Within HSE, adjacent substitutional niobium (on the tungsten site) and phosphorus (on the selenium site) in free-standing monolayer 2H-WSe2 is found to have an equilibrium charge state at midgap of -1 e, a maximum stable defect charge q_max of 0.00 e and a minimum stable charge state of -2 e.

Within r2SCAN+rVV10, Hf-for-B substitution in a suspended h-BN monolayer is found to have an equilibrium charge state at midgap of 0.00 e.